Computed values

Formula; Space group; System; Theory; Result
C₄H₁₁NO₂; P2₁/c; under 1.5 GPa pressure; r2SCAN-L; conduction-band effective mass 1.15 mₑ
C2H4N4; P21/c; -; vdW-DF-cx; formation energy per atom -0.08 eV atom⁻¹